First-principles data

## cesium hexabromotantalate(V) (CsTaBr6) (space group C2/m)
DFT (PBEsol) results
S-wave velocity of the polycrystalline material: 0.796 km/s
Debye characteristic temperature from elastic data: 79.58 K

## MnCo2In3 (space group P4/mmm)
r2SCAN meta-GGA results
S-wave velocity of the polycrystalline material: 2.223 km/s
Debye characteristic temperature from elastic data: 291.3 K

## EuRuAs (space group P4/nmm)
rVV10 results
S-wave velocity of the polycrystalline material: 2.228 km/s
Debye characteristic temperature from elastic data: 266.0 K

## SrY2Se4 (space group P2/m)
DFT (PBEsol) results
S-wave velocity of the polycrystalline material: 2.414 km/s
Debye characteristic temperature from elastic data: 258.7 K

## Co3GaGe2 (space group P6/mmm)
DFT (PBEsol) results
S-wave velocity of the polycrystalline material: 3.396 km/s
Debye characteristic temperature from elastic data: 473.5 K

## MnNi5 (space group P-62m)
DFT (PBEsol) results
S-wave velocity of the polycrystalline material: 3.157 km/s
Debye characteristic temperature from elastic data: 477.5 K

## MnCoGe (space group P-62m)
r2SCAN meta-GGA results
remark: doubtful: it relaxed to a cell whose proportions differ from the given one's by over 8%
S-wave velocity of the polycrystalline material: 2.707 km/s
Debye characteristic temperature from elastic data: 382.4 K

## CaMnF6 (space group P312)
PBEsol+U results
S-wave velocity of the polycrystalline material: 2.342 km/s
Debye characteristic temperature from elastic data: 333.6 K